DFT results

PBEsol on HSE06 geometries predicts that the S–S complex ($\mathrm{S_{N}}$–$\mathrm{S_{N}}$) in AlN (charge -1, spin 1/2, about Cs symmetry, nucleus: Al with 4 N at 1.86 to 1.89 Å, 4.96 Å from the atom with the most spin, mean of 2 alike) (remark: the isotropic part lacks core polarization) has an isotropic ²⁷Al hyperfine coupling a of 37.9 MHz and an axial ²⁷Al hyperfine coupling b (A∥ = a + 2b) of 1.18 MHz.